crystal & symmetry & theory & theoretical bandgap [eV] \\
\hline
BaCu$_4$Se$_3$ & Cmcm & HSE06 & 0.69 \\
SrCa$_2$PSI & P3m1 & r2SCANh & 2.22 \\